Calculated properties

When Al on Mg's site next to Sc on Mg's site in MgO [Fm-3m] (charge +1, spin 1/2, about C2v symmetry, nucleus: O with 6 Mg at 2.07 to 2.11 Å, 4.73 Å from the atom with the most spin, mean of 2 alike) is calculated with hybrid DFT (HSE06), the isotropic ¹⁷O hyperfine constant A_iso is -4.96 MHz, the ¹⁷O dipolar hyperfine coupling T (A∥ = a_iso + 2T) is -0.20 MHz, the ¹⁷O quadrupole coupling constant is 0.26 MHz, the quadrupolar asymmetry parameter η_Q is 0.07, the local spin population from Voronoi analysis is 0.002 electrons and the net s-electron spin within the atom's projector augmented-wave sphere is 0.001 electrons.
We ran DD-PBE0 on a substitutional fluorine impurity (F_O) in amorphous In-Ga-Zn-O of composition In:Ga:Zn = 2:1:3 (at an O site originally bonded to In at 2.05 Å, Zn at 2.16 Å, In at 2.28 Å, In at 2.29 Å) (remark: a learned potential made the glass; not checked against measurements; one site in one model) and found that its Fermi level, counted upwards from the conduction band minimum, at which the ion takes two electrons and parts into a neutral O vacancy and a distant ion (charge +1) is 0.46 eV.
When gaseous TiCl4(NCMe) (name: (acetonitrile)tetrachlorotitanium) is calculated with CCSD(T)//ωB97X-D3(BJ) (remark: not checked against measurements; a large triples correction), the electron affinity (vertical) is 1.84 eV and the vertical electron detachment energy of the weakly bound anionic fragment complex is 3.55 eV.
When V_O with 2 added F near the m-HfO₂(001)/a-SiO₂ interface (5.9 Å into the monoclinic HfO2 from interface 1) is calculated with hybrid DFT (HSE06) (remark: one site in one model; its depth differs with its charge), the net magnetic moment (spin only) in charge state 0 is 0.00 Bohr magnetons.
When the reaction Rh(C2H4)2(Cp)* → Rh(cyclo[CCHCHCHCH])(C2H4)2* + H* on Rh(111) is calculated with harmonic transition-state theory on RPBE//rev-vdW-DF2 (remark: an adsorbate's ring lies on the surface, and has nearly left its metal), the 300 °C reverse rate constant per site at unit coverages, log10(k/s⁻¹) is 0.3.
When a bilayer of α-In2Se3-type In2Te3 (fourfold side up) on α-In2Se3-type In2Te3 (fourfold side down) in AbBcA CaBbC stacking (sites lettered from the bottom, anions in capitals) is calculated with HSE06-D3(BJ) on r2SCAN+rVV10 geometries (remark: not checked against measurements; a layer's own planes slip at some shifts, so it may keep its form only by symmetry; sensitive to the layer spacing, which this method didn't relax), the energy relative to the AbBcA BcAaB stacking is 40.69 meV per unit cell.
We ran rev-vdW-DF2//r2SCAN+rVV10 on the reaction N-H* + SiH(NMe2)3 → N-SiH(NMe2)2* + HNMe2 (first ligand exchange) on NH-terminated TiN(111) with NH at every N site of the next layer (0.93 nm² cell) (remark: not checked against measurements) and found that its ΔE_ads before reaction (negative if bound) is -0.59 eV, its net reaction energy including product desorption, from separated reactants to separated products is -0.35 eV, its energy of the adsorbed products relative to the separated reactants, before desorption is -0.85 eV and its desorption energy of the gaseous product is 0.50 eV.
We ran DFT (r2SCAN) on an O atom (bonded to 1 In and 3 Ga; 3.53 Å from the defect) at an O vacancy (charge +2; the missing O was bonded to 1 In, 1 Ga and 1 Zn; nearest metals Ga at 2.4 Å, Zn at 2.6 Å, In at 2.6 Å, Ga at 2.8 Å and Ga at 2.9 Å) in In-Ga-Zn oxide (amorphous, 1:4:1 metal atomic ratio) (remark: such values missed their lab check; a learned potential made the glass) and found that its oxygen-17 quadrupolar coupling C_Q is -1.46 MHz and its η_Q is 0.77.
We ran HSE06 on r2SCAN+rVV10 geometries on perovskite BaTiO3 with 1 Mg for Ti and 1 W for Ti in 8 formula units (lowest arrangement found, stress-free, space group Cm) (remark: not checked against measurements) and found that its calculated energy gap is 2.98 eV.
When layered hexagonal (held flat) GaN with Mg on 6.25% of the cation sites and Mo on 2.08% of the cation sites (stress-free, one quasi-random Ga44Mg3MoN48 cell) is calculated with DFT-PBEsol (remark: not checked against measurements), the E − E_wz is 391.2 meV per formula unit.
When helium trapped by the silicon vacancy in VSi₂ (vanadium disilicide) [No. 180] (He next to 7 Si and 5 V) is calculated with DFT (r2SCAN), the partial charge on helium from Bader analysis is -0.12 e and the helium atomic volume V from Bader partitioning is 5.0 Å^3.
When the reaction N-H* + MnCp2 → N-Mn(C5H5)* + CpH (first ligand exchange) on beta-Si₃N₄ (0001) surface, 6.0 NH₂/nm² + 6.0 NH/nm² (1.50 nm² cell) is calculated with ωB97M-V//r2SCAN+rVV10 (remark: not checked against measurements), the net reaction energy including product desorption, from separated reactants to separated products is 0.32 eV, the E(separated products, best site found) − E(separated reactants) is -0.27 eV, the energy of the adsorbed products relative to the separated reactants, before desorption is 0.08 eV and the desorption energy of the gaseous product is 0.24 eV.
We ran HSE06 on r2SCAN geometries on an O atom (bonded to 1 In, 1 Ga and 2 Zn; 2.87 Å from the defect) at an O vacancy (charge 0; the missing O was bonded to 2 In and 2 Ga; nearest metals In at 1.9 Å, Ga at 2.1 Å, Ga at 2.2 Å, In at 2.4 Å and Zn at 2.9 Å) in In-Ga-Zn oxide (amorphous, 2:1:2 metal atomic ratio) (remark: such values missed their lab check; a learned potential made the glass; it may ionize in a larger cell; the sign means little, as η is near 1) and found that its oxygen-17 quadrupolar coupling C_Q is -3.63 MHz.
When gaseous RuHF3 (name: trifluorohydridoruthenium) is calculated with G0W0@ωB97X-D3(BJ)//ωB97X-D3(BJ) (remark: not checked against measurements; a ground state's spin is unsure), the negative of the energy of occupied level 7 relative to vacuum, counted from the highest, degenerate levels grouped is 17.3 eV and the negative of the energy of occupied level 8 relative to vacuum, counted from the highest, degenerate levels grouped is 36.5 eV.
When the W/o-Hf₀.₅Zr₀.₅O₂/W stack in short circuit ((001)-oriented Pca2_1 film, (110)-oriented metal) (8 cation planes thick, ordered alloy, bcc W strained to fit the film, abrupt single-domain model, polarization counted from cubic fluorite, polarized from bottom to top, with one added O atom between cation planes 6 and 7 from the bottom, one per 79 Å², neutral cell) is calculated with LDA on r2SCAN+rVV10 geometries (remark: not checked against measurements; the added atom left the layer that it was put in), the formation energy of the added O, relative to O₂ at 0 K, uncorrected is -2.85 eV.
When an O atom (bonded to 3 In and 1 Zn; 3.11 Å from the defect) at an O vacancy (charge +2; the missing O was bonded to 2 In and 1 Ga; nearest metals Ga at 1.8 Å, In at 2.0 Å, In at 2.5 Å, In at 3.4 Å and Zn at 3.5 Å) in In-Ga-Zn oxide (amorphous, 3:1:1 metal atomic ratio) is calculated with LAK on r2SCAN geometries (remark: such values missed their lab check; a learned potential made the glass; includes a lasting rearrangement of the glass), the oxygen-17 quadrupolar coupling C_Q is 1.80 MHz.
When the band of the O-H stretch of weakly hydrogen-bonded OH bonded to Si (the higher in wavenumber of 2 such; 3 modes per cell) at the reacting site before the step O-H* + HfCp2Cl2 → O-Hf(C5H5)2Cl* + HCl on α-cristobalite SiO₂(101) surface with 4.9 single silanol groups per nm² (1.6 nm² cell) is calculated with rev-vdW-DF2, the mean internuclear distance r of the bonds taking part in the stretch is 0.976 Å.
We ran HSE06 on r2SCAN geometries on an O atom (bonded to 3 In and 1 Zn; 2.59 Å from the defect) at an O vacancy (charge 0; the missing O was bonded to 4 In; nearest metals In at 1.5 Å, In at 1.9 Å, In at 2.4 Å, In at 2.6 Å and In at 3.7 Å) in In-Ga-Zn oxide (amorphous, 10:1:1 metal atomic ratio) (remark: such values missed their lab check; a learned potential made the glass; includes a lasting rearrangement of the glass) and found that its oxygen-17 quadrupolar coupling C_Q is -2.76 MHz.
We ran RPBE ΔSCF on r2SCAN+rVV10 geometries on an N atom (in a molecule with no bond to the surface; bonded to 2 C and Si) of intact adsorbed SiMe3(NMe2) on Ru(0001) with one fcc-bound H atom per top-layer Ru atom (coverage 0.99 per nm²) (remark: not checked against measurements; the hole is probably overscreened in this small cell) and found that its core-level N 1s binding-energy shift (relative to N bonded to 2 C and Si in gaseous SiMe3(NMe2), after adding the adsorbate-free surface's work function) is -0.95 eV.
When Al at a substitutional site complexed with In at a substitutional site (Al(Si)–In(Si)) in c-elemental silicon (net spin 0 μB at charge 0 and 1 μB at charge -1) is calculated with DFT (r2SCAN) (remark: such energies were too low in their lab check), the vertical emission energy for radiative electron capture at charge state 0 is 0.21 eV, the vertical defect-to-conduction-band transition energy, initial charge -1 is 0.51 eV, the vertical emission energy for radiative capture of a hole by the defect in charge state -1 is 0.26 eV and the vertical valence-band-to-defect transition energy, initial charge 0 is 0.56 eV.
When a C atom (in C4H10Ga; bonded to 3 H and C; 2.4 Å above the adsorbate-free surface's top heavy atom) of reacted GaEt3 (split into C4H10Ga (on O) and C2H5 (on Ga)) on bare β-Ga2O3(010) (coverage 0.73 per nm²) is calculated with r2SCAN ΔSCF on r2SCAN+rVV10 geometries (remark: its lab check passed, but had no case like this; the surface is metastable, as it has a lower form; other products may be lower), the C 1s binding energy (referenced to the vacuum level of the adsorbate-free surface, calibrated to one measured line) is 290.10 eV.
When Pb on Zn's site in wurtzite ZnO [P63mc] (net spin 0 μB at charge +2 and 1 μB at charge +1) is calculated with DFT (r2SCAN) (remark: such values missed their lab check), the E_rel (q = +2, from the q = +1 geometry) is 0.65 eV, the HR factor, q = +2, starting at the q = +1 geometry is 15, the ħω_eff, charge state q = +2, along the +2/+1 configuration coordinate is 38 meV, the E_rel (q = +1, from the q = +2 geometry) is 0.69 eV, the HR factor, q = +1, starting at the q = +2 geometry is 17 and the ħω_eff, charge state q = +1, along the +2/+1 configuration coordinate is 35 meV.
We ran rev-vdW-DF2 on *CH₃CH₂CH₃ → *CH₃CHCH₃ + *H on NiAl(100) (Al-terminated) (remark: not checked against measurements) and found that its reaction energy for separately adsorbed reactants and products is -0.56 eV.
We ran rev-vdW-DF2 on HCHO adsorbed on Ir(111) precovered with 2.9 CH2CHCH2 per nm² (1.03 nm² cell) and found that its Bader charge on the adsorbate (net) is -0.52 e, its ΔΦ_ads is 0.20 eV and its highest harmonic vibrational frequency of the adsorbate is 2914 cm⁻¹.